SF8(20-3) slab (space group C2/m, No. 12) / r2SCAN+rVV10 / E_surf: 0.09 J/m2
half-Heusler IrZrSb(331) slab / r2SCAN (remark: may be polar) / E_surf: 1.89 J/m2